| compound | system | functional | remark | segregation energy from its most stable site in bulk Rh (negative if bound) (most stable site) [eV] |
|---|---|---|---|---|
| Ni at the Σ11 (113) symmetric tilt boundary about [1-10] in fcc Rh | solute coverage 1.19 atoms/nm² | r²SCAN | this method missed its lab check | -0.08 |